Q: What does ωB97M-V//ωB97X-D3(BJ) give for the gas-phase protolysis WOCl4 + PH3 → WO(PH2)Cl3 + HCl (remark: this method missed its lab check on transition metals' reaction enthalpies)?
A: The reaction enthalpy at 298 K is 53.4 kJ/mol, the Gibbs energy of reaction at 100 °C and 1 bar is 52.8 kJ/mol, the Gibbs energy of reaction at 200 °C and 1 bar is 52.5 kJ/mol, the Gibbs energy of reaction at 300 °C and 1 bar is 52.0 kJ/mol and the Gibbs energy of reaction at 400 °C and 1 bar is 51.3 kJ/mol.

Q: What does ωB97M-V//ωB97X-D3(BJ) give for Sn(C₂H₅)Cl + Zn(C₂H₅)₂ → Sn(C₂H₅)₂ + Zn(C₂H₅)Cl (gas-phase ligand exchange) (remark: not checked against measurements)?
A: The reaction enthalpy at 298 K is -2.8 kJ/mol, the Gibbs energy of reaction at 100 °C and 1 bar is 3.4 kJ/mol, the Gibbs energy of reaction at 200 °C and 1 bar is 5.1 kJ/mol, the Gibbs energy of reaction at 300 °C and 1 bar is 6.8 kJ/mol and the Gibbs energy of reaction at 400 °C and 1 bar is 8.5 kJ/mol.

Task: estimate the PW6B95-D3(BJ)//ωB97X-D3(BJ) result for the gas-phase protolysis TaH2Cp2Cl + HCl → TaHCp2Cl2 + H2 (remark: the same calculation in ωB97M-V missed its lab check on transition metals' reaction enthalpies).
Answer: reaction enthalpy at 298 K -83.1 kJ/mol

Q: What does PW6B95-D3(BJ)//ωB97X-D3(BJ) give for the gas-phase addition MoOCl4 + HF → Mo(OH)Cl4F (remark: not checked against measurements)?
A: The reaction enthalpy at 298 K is 54.2 kJ/mol.

Q: What does r²SCAN-D4//ωB97X-D3(BJ) give for the gas-phase ligand exchange Mo(CH2CHCH2)Cp(CO)2 + SiH2I2 → MoCpI(CO)2 + SiH2ICH2CHCH2 (remark: not checked against measurements)?
A: The reaction enthalpy at 298 K is 69.5 kJ/mol.

Q: What does CCSD(T)//ωB97X-D3(BJ) give for the gas-phase reaction Al(CH₃)₂Cl + PH₃ → Al(CH₃)₂(PH₂) + HCl?
A: The reaction enthalpy at 298 K is 123.1 kJ/mol.

Q: What does r²SCAN-D4//ωB97X-D3(BJ) give for the reaction of RuF₅ with Si₂Cl₆ to form Ru(SiCl₃)F₄ and SiCl₃F in the gas phase (remark: not checked against measurements; a species has a lower, rearranged form)?
A: The reaction enthalpy at 298 K is -262.6 kJ/mol.

Q: What does r²SCAN-D4//ωB97X-D3(BJ) give for the homogeneous gas reaction Ga(C₂H₅)₃ + O → Ga(C₂H₄)(C₂H₅)₂ + OH (abstraction by O)?
A: The reaction enthalpy at 298 K is -80.9 kJ/mol.

Q: What does r²SCAN-D4//ωB97X-D3(BJ) give for the vapor-phase conversion of HfF₄ to Hf((CH₃)₃CNH)F₃ by protonolysis with (CH₃)₃CNH₂ (byproduct HF) (remark: the same calculation in ωB97M-V missed its lab check on transition metals' reaction enthalpies)?
A: The reaction enthalpy at 298 K is 101.7 kJ/mol.

Q: What does PBE0-D3(BJ)//ωB97X-D3(BJ) give for the gas-phase protolysis WOCl4 + CH3CH2OH → WO(CH3CH2O)Cl3 + HCl (remark: the same calculation in ωB97M-V missed its lab check on transition metals' reaction enthalpies)?
A: The reaction enthalpy at 298 K is -32.5 kJ/mol.

Q: What does PBE0-D3(BJ)//ωB97X-D3(BJ) give for the gas-phase abstraction pathway from CuCl + GeH₃ to Cu + GeH₃Cl (remark: the same calculation in ωB97M-V missed its lab check on transition metals' reaction enthalpies)?
A: The reaction enthalpy at 298 K is -52.4 kJ/mol.

Q: What does ωB97M-V//ωB97X-D3(BJ) give for WBr₅ + SiH₂Cl₂ → WHBr₄ + SiHBrCl₂ (gas-phase ligand exchange) (remark: not checked against measurements; strong spin-orbit coupling is left out)?
A: The reaction enthalpy at 298 K is -18.1 kJ/mol, the Gibbs energy of reaction at 100 °C and 1 bar is -23.6 kJ/mol, the Gibbs energy of reaction at 200 °C and 1 bar is -25.0 kJ/mol, the Gibbs energy of reaction at 300 °C and 1 bar is -26.2 kJ/mol and the Gibbs energy of reaction at 400 °C and 1 bar is -27.5 kJ/mol.